First-principles data

| Compound | Space group | System | Functional | Remark | Result |
|---|---|---|---|---|---|
| AsB | F-43m | pulled along [111] under a steady isostatic pressure of 4 GPa, otherwise free to deform, stress and strain zeroed after pressurization | DFT (r2SCAN) | not checked against measurements | ideal tensile strength (first peak of the true stress) 32.7 GPa; engineering tensile strain at the peak stress 15 % |
| Mo | Im-3m | ordered alloy with Zr on 1 of 16 Mo sites, neutral Mo15Zr cell of symmetry Pm-3m, in tension along [100], other stresses relaxed | DFT (r2SCAN) | not checked against measurements; earlier instabilities weren't tested | ideal tensile strength (first peak of the true stress) 28.7 GPa; engineering tensile strain at the peak stress 12.5 %; change in the ideal tensile strength from the pure host's -9.1 % |
| Cu | Fm-3m | ordered alloy with Ni on 1 of 16 Cu sites, neutral Cu15Ni cell of symmetry Im-3m, in tension along [110], other stresses relaxed | RPBE | not checked against measurements; earlier instabilities weren't tested | ideal tensile strength (first peak of the true stress) 4.75 GPa; engineering tensile strain at the peak stress 7.5 %; change in the ideal tensile strength from the pure host's 7.1 % |
| PdSi | Pnma | MnP-type structure, axes b < a < c, in tension along [001], other stresses relaxed | DFT (r2SCAN) | this method missed its lab check | ideal tensile strength (first peak of the true stress) 11.7 GPa; ratio of the ideal strength to the Young's modulus 0.085 |
| perfect crystal of C11b MoSi2 | - | 0 K tension perpendicular to (112), fixed in-plane lattice, zero shear, smallest oriented cell, no slip possible | RPBE | not checked against measurements | ideal tensile strength (the highest normal stress) 32.6 GPa |
| CdSe | F-43m | [100] tensile deformation with full transverse and shear relaxation | DFT-PBEsol | the same calculation in r2SCAN missed its lab check; in r2SCAN an instability sets in before the peak | ideal tensile strength (first peak of the true stress) 16.9 GPa |
| NbSi2 | P6222 | C40 structure, in tension along [0001], other stresses relaxed | RPBE | the same calculation in r2SCAN missed its lab check; in r2SCAN an instability sets in before the peak | ideal tensile strength (first peak of the true stress) 33.3 GPa |
| Mo2C | Pbcn | ζ-Fe2N-type structure, axes a < c < b, in tension along [010], other stresses relaxed | RPBE | the same calculation in r2SCAN missed its lab check; the functionals may not fail in the same way; in r2SCAN an instability sets in before the peak | ideal tensile strength (first peak of the true stress) 32.6 GPa |
| SiO2 | P42/mnm | rutile-type structure, in tension along [100], other stresses relaxed | DFT (r2SCAN) | this method missed its lab check; in r2SCAN an instability sets in before the peak | ideal tensile strength (first peak of the true stress) 36.0 GPa; ratio of the ideal strength to the Young's modulus 0.106 |
| Ru | Fm-3m | pulled along [100] under a steady isostatic pressure of 4 GPa, otherwise free to deform, stress and strain zeroed after pressurization | RPBE | not checked against measurements; in r2SCAN an instability sets in before the peak | ideal tensile strength (first peak of the true stress) 46.7 GPa; engineering tensile strain at the peak stress 22.5 % |
| Al2Pt | Fm-3m | CaF2-type, tensile loading along [111] at a fixed hydrostatic tensile stress of 2 GPa, remaining stresses relaxed, σ and ε referenced to the hydrostatic state | RPBE | not checked against measurements; in r2SCAN an instability sets in before the peak | ideal tensile strength (first peak of the true stress) 13.6 GPa; engineering tensile strain at the peak stress 27.5 % |
| BeO | P63mc | wurtzite, uniaxial tension along [0001], all other stress components relaxed | DFT-PBEsol | the same calculation in r2SCAN missed its lab check | ideal tensile strength (first peak of the true stress) 33.5 GPa |
| InP | F-43m | periodically ordered alloy containing 1 N_P per 8 P lattice sites, In8P7N (F-43m), uncharged cell, stretched in the [111] direction with all other strains free to relax | DFT-PBEsol | not checked against measurements; the functionals may not fail in the same way; earlier instabilities weren't tested; the crystal gives way abruptly | ideal tensile strength (first peak of the true stress) 10.6 GPa; engineering tensile strain at the peak stress 11.6 % |
| Al3Ta | I4/mmm | TiAl3-type (D022) structure, pulled in tension along [001] under a constant hydrostatic tension of 2 GPa, other stresses allowed to relax, stress and strain zeroed at the hydrostatic state | DFT-PBEsol | not checked against measurements; in r2SCAN an instability sets in before the peak | ideal tensile strength (first peak of the true stress) 29.3 GPa; engineering tensile strain at the peak stress 25 % |
| V | Im-3m | [111] tensile deformation with full transverse and shear relaxation | RPBE | the same calculation in r2SCAN missed its lab check; in r2SCAN an instability sets in before the peak | ideal tensile strength (first peak of the true stress) 30.4 GPa |
| AlCV2 | P63/mmc | MAX phase, uniaxial tension along [0001], all other stress components relaxed | DFT (r2SCAN) | this method missed its lab check | ideal tensile strength (first peak of the true stress) 34.6 GPa; ratio of the ideal strength to the Young's modulus 0.117 |